Computed values

HSE06 hybrid DFT gives N substituting for O near the a-HfO2/a-InGa3Zn2O8 interface (2.3 Å into the amorphous InGa3Zn2O8 from interface 1, at a site bonded to 2 Ga + 1 In) (remark: one site in one model; includes a wider rearrangement of the stack; not converged with the cell's size; its depth differs with its charge; this method missed its lab check; includes rebonding) a vertical transition level relative to the a-InGa3Zn2O8 valence band maximum, q = +5 → +4 of 2.68 eV, an E_relax after vertical transition (+5 → +4) of 1.68 eV and a 1D configuration coordinate offset ΔQ, charge states +5/+4 of 4.9 amu^½ Å.